RbHgBi (No. 194) by the relaxation of a second structure type (r2SCAN+rVV10) → change in DFT band gap on going to the half-Heusler structure 0.00 eV, volumetric change ΔV/V on adopting the C1_b (half-Heusler) structure -6.8 %